DFT results

Compound & System & Theory & Remark & Result \\
\hline
supported Pt_2 cluster on bare β-phase Si3N4(0001) & lowest form found, unreacted with the surface & HSE06+D3(BJ)//r2SCAN+rVV10 & the same calculation in r2SCAN+rVV10 missed its lab check; the surface is metastable, as it has a lower form & binding energy per atom against isolated adatoms (positive if bound) 0.20 eV; energy to detach one atom as an isolated adatom 0.41 eV; binding energy per atom against free atoms (positive if bound) 5.49 eV \\
CHCCHCCHCO(a) → CHCCHCCH(a) + CO(a) on the ruthenium (0001) surface & - & r2SCAN+rVV10//rev-vdW-DF2 & the same calculation in rev-vdW-DF2 missed its lab check & activation barrier from the adsorbed reactant 1.10 eV \\
the aqueous cleavage of the Si-Ge bond of Si(GeH3)(OH)2-GeH3 (a cluster model of SiGe) by HF2⁻ & 3 further explicit waters, etchant at 1 mol/L, associative path & ωB97M-V/SMD//B3LYP-D4 & this method missed its lab check & electronic energy of the reactant complex relative to the separated reactants -52.2 kJ/mol; electronic energy of the first transition state relative to the separated reactants (Si-F forms) -17.7 kJ/mol; electronic energy of the first intermediate relative to the separated reactants (adduct) -35.4 kJ/mol; electronic energy of the second transition state relative to the separated reactants (Si-Ge breaks) -32.1 kJ/mol; electronic energy of the second intermediate relative to the separated reactants (with the bond broken and a new group on the center) -48.5 kJ/mol; electronic energy of the third transition state relative to the separated reactants (H transfer) -15.3 kJ/mol \\
dimer-reconstructed Si(100)-(2×1) surface with each dimer atom capped by one Cl & etch step (*Si)2SiCl2 + HCl(g) → (*Si)SiCl3 + *SiH (HCl breaking the Si-Si back bond; once the site has reacted with 1 Cl2), 1.18 nm² cell & r2SCAN+rVV10 & not checked against measurements; includes the strain of a crowded layer & adsorption energy before reaction (negative if bound) -0.18 eV; reaction energy (from the separated reactants to the product) -1.19 eV \\
rutile TiO2 & (111) film at -2% biaxial strain, space group C2/m & r2SCAN+rVV10 & not checked against measurements & share of O in the valence band edge 0.98; share of Ti in the conduction band edge 0.96 \\
amorphous SiO2 with 4.1 OH per nm² & C atom (in a molecule with no bond to the surface; bonded to 3 H and C; one of 2 alike) of intact adsorbed iPrOH, coverage 0.69 per nm² & HSE06 ΔSCF on r2SCAN+rVV10 geometries & its lab check passed, but had no case like this; one small patch, and a learned potential made the glass; the surface is metastable, as it has a lower form & core-level C 1s binding energy (from the vacuum level of the adsorbate-free surface, calibrated to one measured line) 290.13 eV \\
polar orthorhombic (Pca21) HfO2 with Ba on 6.25% of the cation sites and Mo on 6.25% of the cation sites & stress-free, one quasi-random Hf28Ba2Mo2O64 cell, single domain, axis 1 the long one and 3 along the polarization as counted from fluorite & DFT (PBEsol) & not checked against measurements & elastic constant C44 75 GPa; elastic constant C55 65 GPa; elastic constant C66 98 GPa \\
pair of neutral Kr and Pb atoms in vacuum & lowest electronic state found, head-on collision, by centre-of-mass energy & scalar-relativistic CCSD(T) & not checked against measurements; lacks spin-orbit coupling, which matters here & distance of closest approach (at 1 eV) 2.508 Å; distance of closest approach (at 3 eV) 2.228 Å; distance of closest approach (at 10 eV) 1.892 Å; distance of closest approach (at 30 eV) 1.579 Å; distance of closest approach (at 100 eV) 1.246 Å \\
P42/nmc-phase Hf0.5Zr0.5O2 whose cation sites are 3.12% Mn and whose O sites are 1.56% vacant, the vacancies compensating the dopant & stress-free, one quasi-random Zr16Hf15MnO63 cell & r2SCAN+rVV10 & - & mean Bader charge of Mn 1.52 e; mean Bader charge of Hf 2.73 e; mean Bader charge of Zr 2.70 e; mean Bader charge of O -1.36 e \\
the gas-phase dissociative ionization e⁻ + SbHCl → SbCl⁺ + H + 2 e⁻ & - & CCSD(T)//ωB97X-D3(BJ) & not checked against measurements & thermochemical threshold energy at 0 K 10.86 eV \\
aqueous reaction H3PO4 + H4O7Si4 (SMILES O[Si]12O[SiH]3O[SiH](O[SiH](O3)O1)O2) → H2O + H5O10PSi4 (SMILES O=P(O)(O)O[Si]12O[SiH]3O[SiH](O[SiH](O3)O1)O2) & undissociated molecules at 1 mol/L in pure water, no explicit solvent & ωB97M-V/C-PCM//B3LYP-D4 & checked against only a few measurements & Gibbs energy of reaction at 25 °C 18.1 kJ/mol \\
initially clean diamond(100)-(2×1) with symmetric dimers after adsorption of 15.8 F atoms per nm² & 1.01 nm² cell & r2SCAN+rVV10 & r2SCAN+rVV10's magnetism here may be an artefact & number of broken back bonds in the cell 0.0 \\